{"formula": "ReB2-type tungsten diboride", "sg": "P63/mmc", "xc": "DFT (r2SCAN)", "permittivity at 633 nm (ε1)": 9.7, "permittivity at 633 nm (ε2)": 29}